Calculated properties

Compound  Symmetry  Case  Theory  Result
Mg2PdSi2  P4/mbm  -  DFT (PBEsol)  density of states within about 0.2 eV of the Fermi energy 0.347 states/eV per atom
In5N2AsSb2  R3m  -  DFT (PBEsol)  density of states within about 0.2 eV of the Fermi energy 0.200 states/eV per atom
Ta2Fe  P-3m1  under 2.5 GPa pressure  PBEsol+SOC  density of states within about 0.2 eV of the Fermi energy 0.772 states/eV per atom
PtCd2  Cmcm  -  rSCAN  density of states within about 0.2 eV of the Fermi energy 0.321 states/eV per atom
BaZn2Ge2  I4/mmm  -  hybrid DFT (HSE06)  density of states within about 0.2 eV of the Fermi energy 0.123 states/eV per atom
C40 titanium disilicide  -  -  hybrid DFT (HSE06)  density of states within about 0.2 eV of the Fermi energy 0.306 states/eV per atom
RhNiSi2  P4mm  -  DFT (r2SCAN)  density of states within about 0.2 eV of the Fermi energy 0.315 states/eV per atom; mean carrier speed at the Fermi energy 5.413 10⁵ m/s; free-carrier plasma energy averaged over all directions 4.744 eV; intraband plasma frequency ωp (E ∥ ab) 4.519 eV; bare c-axis plasma frequency ωp,c 5.162 eV; bulk resistivity × MFP, directional mean 13.54 10⁻¹⁶ Ω m²
HfTi2B6  P6/mmm  keeping the HfZr2B6 lattice  DFT (r2SCAN)  density of states within about 0.2 eV of the Fermi energy 0.143 states/eV per atom